formula  functional  remark  result
BaZrO3(110) [Pm-3m]/CdSnAs2(100) [I-42d], fit 3  r2SCAN+rVV10  -  interface separation energy 0.636 J/m²; shortest nearest-neighbor distance across the interface 2.10 Å; interfacial dipole shift -0.938 eV
MgI2/Bi2Te2S bilayer  r2SCAN+rVV10 with HSE06 band edges  this method failed a lab check: barrier for holes  band offset VBM(Bi2Te2S) − VBM(MgI2) 1.13 eV